Simulation summary

- Ge₄SSe₂Te [P2/m]: LDA V/N 21.6 Å³ per atom